{"compound": "Cr1 Fe2 Ru1", "space_group": "P4/mmm", "method": "DFT (r2SCAN)", "logarithmic derivative of the magnetic moment with respect to volume": 1.28, "inverse volume compressibility [GPa]": 148}
{"compound": "As4 Bi1 Sn3", "space_group": "Cmmm", "method": "r2SCAN+rVV10", "ε_2 at 3 eV excluding the intraband (Drude) term": 10, "ε_2 at 5 eV excluding the intraband (Drude) term": 1.8}